Calculated properties

At the r2SCAN+rVV10 level, HfCl4 adsorbed on a full inhibitor layer of 3-hexyne (bound by hexyne + H* → C6H11*; 2.8 per nm²), less one molecule per cell, on wz-CoO(0001) with 5.7 bridging OH nm⁻², as a model of the native oxide on cobalt (1.40 nm² of surface per supercell) shows a minimum interatomic distance between Cl of the adsorbed molecule and Co of the substrate surface of 2.33 Å, a minimum interatomic distance between Hf of the adsorbed molecule and O of the substrate surface of 2.07 Å, a Hf height of the precursor above the pristine layer's top heavy atom of -1.8 Å and a Bader net charge of the adsorbate of -0.14 e.